Compound & Symmetry & System & Functional & Remark & Result \\
\hline
Si$_{3}$N$_{4}$/GaN system (polar GaN orientations) & - & Si atom (bonded to 3 N at 1.71 to 1.79 Å; 1.6 Å from the defect's centre; 4.4 Å into the amorphous Si3N4 from the interface at the Ga face (0001) of GaN) at an N vacancy (charge +1; 3.4 Å into the amorphous Si3N4 from the interface at the Ga face (0001) of GaN) in a stack & hybrid DFT (HSE06) & one small model of the interface & IAO-derived net atomic charge q(Si) in the ground state 1.13 e \\
Ni3Sn4 & C2/m & (111) top surface, current along [1-10], single crystal with fully diffuse surfaces & r2SCAN + a Boltzmann size-effect model & not checked against measurements; its bulk resistivity comes from a calculation that missed its lab check & thin-film resistivity at 295 K and 5 nm thickness 44.4 uOhm cm; thin-film resistivity at 295 K and 10 nm thickness 31.7 uOhm cm; thin-film resistivity at 295 K and 20 nm thickness 25.1 uOhm cm \\